With rev-vdW-DF2, we obtain for O₂ adsorbed on the Ir (100) facet a ZPE change on adsorption of 0.05 eV, an adsorbate net charge from Bader charge analysis of -0.67 e, an adsorption-induced work function change at a coverage of one adsorbate per 1.19 nm² of 0.15 eV and a harmonic ν_max of the adsorbate of 688 1/cm.
With RPBE, we obtain for the Sigma 3 (111)[11̄0] symmetric tilt GB in fcc silver (0 K tensile test normal to the GB at fixed cross section, bicrystal model with 12 sites, 2.9 Å smallest width and 14 Å GB spacing, plane waves up to 450 eV, elongation relative to the clean bicrystal, tension positive) an axial stress at an applied strain of 0% of -0.9 GPa, an axial stress at an applied strain of 3% of 2.4 GPa, an axial stress at an applied strain of 6% of 4.9 GPa, an axial stress at an applied strain of 9% of 6.9 GPa, an axial stress at an applied strain of 12% of 8.4 GPa and an axial stress at an applied strain of 15% of 9.2 GPa.
Calculations on the surface step MoO₂Br₂* + H* → MoO₂Br* + HBr* on the Si-terminated (112) surface of tetragonal MoSi₂ with 7.3 pre-adsorbed H per nm² (surface cell area 1.24 nm²) with rev-vdW-DF2 (remark: this method missed its lab check on clean surfaces' barriers; the surface itself rearranges; the layer rearranges into a higher form than its reference, and a lower one may exist) yield an energy barrier measured from the isolated adsorbed reactants of 1.40 eV.
Calculations on an interstitial Ti atom (Tiᵢ) in cubic scandium sesquioxide (Ia3̄) with DD-RSH-CAM (remark: a lower state may be missing; less sure for a partly filled d or f shell; a charge may not be stable; the host's gap may be too wide; this method missed its lab check) yield a trap level E_t − E_v (0/+1) of 6.46 eV, a trap depth E_c − E_t (0/+1) of 0.82 eV, a trap level E_t − E_v (−1/0) of 6.60 eV, a trap depth E_c − E_t (−1/0) of 0.68 eV, a trap level E_t − E_v (−2/−1) of 6.81 eV and a trap depth E_c − E_t (−2/−1) of 0.47 eV.
With r2SCAN ΔSCF on r2SCAN+rVV10 geometries, we obtain for a Cl atom (bonded to Zr, and to 2 Hf of the surface) of intact adsorbed ZrCl4 on bare (001) surface of monoclinic HfO₂ (coverage = 0.95/nm2) (remark: its lab check passed, but had no case like this; the surface is metastable, as it has a lower form; partly dissociated, with a bond stretched by over 18%; a bond of the surface opens) a Cl 2p3/2 binding energy (referenced to the vacuum level of the adsorbate-free surface, calibrated to one measured line) of 205.03 eV.
With HSE06, we obtain for La on Zr's site next to a vacancy of O in monoclinic ZrO2 (P21/c) (charge 0, spin 1/2, on the O site with 3 Zr at a mean 2.09 Å, about C1 symmetry, nucleus: Zr with 6 O at 2.03 to 2.28 Å, with the most spin) (remark: hardly checked against measurements for such a metal; the orbital term is left out, and may be large; the isotropic part lacks core polarization) a b(⁹¹Zr) (axial hf coupling, A∥ = a + 2b) of -14.6 MHz.
Calculations on the recoil ejection of AlF3 from the surface of fluorinated α-Al2O3(0001), with 15.3 bridging F per nm² (kick along the outward normal to the group AlF3 as a whole with ligands that it shared with its neighbours, which has 3 Al-O and 3 F-Al bonds to the surface and whose Al lies 0.84 Å below the highest atom, 1.37 nm² cell at 0 K, one trajectory after a recoil of 6.572 eV) with r2SCAN molecular dynamics (remark: may be off, as the trajectory didn't conserve energy well) yield a net restoring force F acting on the recoiling AlF₃ at 15.09 fs of 6.79 eV/Å, a net restoring force F acting on the recoiling AlF₃ at 37.54 fs of 3.49 eV/Å, a net restoring force F acting on the recoiling AlF₃ at 79.54 fs of 0.47 eV/Å, a net restoring force F acting on the recoiling AlF₃ at 145.54 fs of 0.18 eV/Å and a net restoring force F acting on the recoiling AlF₃ at 223.53 fs of 0.21 eV/Å.
Calculations on a Hf substitutional on Mg (HfMg) in magnesium monoxide (charge +1, spin 1/2, about D4h symmetry, nucleus: O with 6 Mg at 2.08 to 2.11 Å, 4.71 Å from the atom with the most spin, mean of 8 alike) with DD-PBE0 on HSE06 geometries yield an isotropic hyperfine parameter a for ¹⁷O of -1.21 MHz, a uniaxial hyperfine constant b of the oxygen-17 nucleus (A∥ = a + 2b) of -0.21 MHz, a ¹⁷O nuclear quadrupole coupling e²Qq/h of 0.14 MHz and a Voronoi atomic spin population ρ of 0.001 electrons.